Calculations on an ordered monolayer of the alcohol C10H5F17O (R-OH → RO* + H*, R = 1H,1H,2H,2H-perfluorodecyl, H* on a surface anion) on clean monoclinic ZrO2(001) (2.48 molecules per nm², 2 per cell) with r2SCAN+rVV10 on rev-vdW-DF2 geometries (remark: not checked against measurements; the surface may rebuild to a lower form) yield an energy change per molecule on reaction of the gas with the uncoated surface (negative if energy is released) of -3.13 eV. Calculations on an ordered monolayer of the thiol C11H25NS (R-SH → RS* + ½ H2, R = 11-aminoundecyl) on clean Ta(110) single-crystal surface (5.21 molecules per nm², 2 per cell) with rev-vdW-DF2 (remark: not checked against measurements) yield an energy change per molecule on reaction of the gas with the uncoated surface (negative if energy is released) of -3.58 eV, a grafting energy per unit area from the vapour onto the ungrafted surface (negative = favourable) of -18.6 eV/nm² and a work function of the surface without the monolayer of 5.06 eV. With r2SCAN+rVV10 on rev-vdW-DF2 geometries, we obtain for an ordered monolayer of the thiol C6H5F9S (R-SH → RS* + H*, R = 1H,1H,2H,2H-perfluorohexyl, H* on a surface anion) on clean wurtzite ZnO(10-10) (1.99 molecules per nm², 1 per cell) (remark: not checked against measurements) an energy change per molecule on reaction of the gas with the uncoated surface (negative if energy is released) of -2.75 eV. With r2SCAN+rVV10 on rev-vdW-DF2 geometries, we obtain for an ordered monolayer of the thiol C6H5F9S (R-SH → RS* + ½ H2, R = 1H,1H,2H,2H-perfluorohexyl) on clean Au(111) single-crystal surface (3.43 molecules per nm², 1 per cell) (remark: not checked against measurements; without the metal adatoms that real thiolates bind; without the herringbone reconstruction) an energy change per molecule on reaction of the gas with the uncoated surface (negative if energy is released) of -1.20 eV.